First-principles data

Calculations on orthorhombic SrZnGe$_2$ [Cmcm] with r²SCAN yield a density of 5.61 g/cm³, an energy above competing phases of 20 meV/atom, a cohesive energy of 3.21 eV/atom and a states at Fermi level of 0.26 per eV per atom.
With HSE06, we obtain for stannite-type CuZn$_2$InS$_4$ a theoretical least direct gap of 2.05 eV and a theoretical band gap with spin-orbit coupling of 2.04 eV.
Calculations on a (110)-oriented surface of orthorhombic TlAsO$_2$ [Pbcm] with r²SCAN (remark: perhaps lowered by a distortion) yield a surface energy of 0.18 J/m².
With G0W0@r²SCAN (with r²SCAN's spin-orbit coupling added), we obtain for tetragonal InPS$_4$ [I$\bar{4}$] a theoretical least direct gap by G0W0 with spin-orbit coupling of 4.13 eV and a theoretical excess of the least direct gap over the band gap by G0W0 with spin-orbit coupling of 0.17 eV.
Calculations on rhombohedral K$_2$CeTe$_3$O$_{12}$ [R$\bar{3}$m] with AFQMC on the volume (against r²SCAN) yield a correction by AFQMC to the volume of -2.2 %.
Calculations on a (120)-oriented surface of orthorhombic Sc$_2$FeRu$_2$Rh$_3$B$_2$ [Pbam] with r²SCAN yield a surface energy of 2.49 J/m².
Calculations on the (010) surface of Ca2ScSbO6 [P21/c] with r²SCAN yield a surface energy of 1.52 J/m².
Calculations on rock-salt SrO [Fm-3m] with AFQMC on cohesion (with the RPA's size correction) yield a cohesive energy by AFQMC of 5.22 eV per atom and a share of the cohesive energy that comes from correlation of 36 %. In experiments on it, the cohesive energy is 5.2 eV per atom (atomization enthalpy at 298 K, from measured heats, thermochemical cycle).
Calculations on tetragonal CoNiSi$_4$ [P4/mmm] with r²SCAN yield a density of 5.03 g/cm³, an energy above competing phases of -27 meV/atom, a cohesive energy of 5.10 eV/atom and a states at Fermi level of 0.17 per eV per atom.
Calculations on a (11$\bar{1}$)-oriented surface of monoclinic Ti$_3$ON [C2/m] with r²SCAN yield a surface energy of 2.14 J/m².
With PBEsol, we obtain for rock-salt YSb [Fm-3m] a density of 6.11 g/cm³, an energy above competing phases of -200 meV/atom and a states at Fermi level of 0.15 per eV per atom. In experiments on it, the density is 5.97 g/cm³ (cubic).
Calculations on monoclinic YAl$_3$O$_6$ [C2/c] with G0W0 with the Bethe-Salpeter equation (from r²SCAN) yield an energy of the lowest direct exciton by G0W0 and the Bethe-Salpeter equation of 6.96 eV and a theoretical binding energy of the exciton that the optical gap counts of 0.75 eV.
With r²SCAN, we obtain for orthorhombic Ti$_3$SnO$_8$ [Cmmm] a volume of 10.8 Å³ per atom.
Calculations on MgIn2Ge2 [P-3m1] with r²SCAN yield a density of 5.67 g/cm³, an energy above competing phases of 113 meV/atom, a cohesive energy of 2.85 eV/atom and a states at Fermi level of 0.25 per eV per atom.
Calculations on orthorhombic EuNi$_2$Ga$_3$ [Cmcm] with r²SCAN yield an energy of formation of -0.55 eV per atom.
Calculations on monoclinic CsGd$_2$CuTe$_4$ [C2/m] with r²SCAN yield a density of 6.02 g/cm³, an energy above competing phases of -4 meV/atom and a cohesive energy of 4.08 eV/atom.